First-principles data

When NiAl (CsCl structure) Σ3 (112)[1-10] STGB containing Mg substituted for Ni (solute coverage 4.98 atoms/nm²) is calculated with r2SCAN (remark: the solute changed the boundary's structure), the d_min(Mg-Al) is 2.50 Å, the d_min(Mg-Ni) is 2.51 Å, the QTAIM (Bader) atomic charge of the Mg solute is 1.57 e and the additional expansion perpendicular to the boundary plane vs. the clean boundary is 0.25 Å.
When a symmetric Σ5 [001] tilt grain boundary on the (310) plane of CsCl-type RuAl containing Mg in place of Ru (solute coverage 1.18 atoms/nm²) is calculated with r2SCAN, the d_min(Mg-Al) is 2.50 Å, the d_min(Mg-Ru) is 2.55 Å, the QTAIM (Bader) atomic charge of the Mg solute is 1.58 e and the additional expansion perpendicular to the boundary plane vs. the clean boundary is 0.04 Å.